Simulation summary

Calculations on Mg2RhIn2 (I4_1/amd) with r2SCAN yield a Rh-4d N(E_F) per eV per Rh atom of 0.58, an In-5s N(E_F) per eV per In atom of 0.073 and an In-5p N(E_F) per eV per In atom of 0.51. Calculations on Fe6ZnGe6 (P6/mmm) with r2SCAN yield a Fe-3d N(E_F) per eV per Fe atom of 0.48, a Zn-3d N(E_F) per eV per Zn atom of 0.007, a Ge-4s N(E_F) per eV per Ge atom of 0.032 and a Ge-4p N(E_F) per eV per Ge atom of 0.17. With r2SCAN, we obtain for Ba3Pd2Ag (R-3c) a Ba-5d N(E_F) per eV per Ba atom of 0.66, a Pd-4d N(E_F) per eV per Pd atom of 0.11 and an Ag-4d N(E_F) per eV per Ag atom of 0.036. With r2SCAN, we obtain for Co3GaGe2 (P6/mmm) a Co-3d N(E_F) per eV per Co atom of 0.49, a Ga-4s N(E_F) per eV per Ga atom of 0.029, a Ga-4p N(E_F) per eV per Ga atom of 0.050, a Ge-4s N(E_F) per eV per Ge atom of 0.013 and a Ge-4p N(E_F) per eV per Ge atom of 0.20.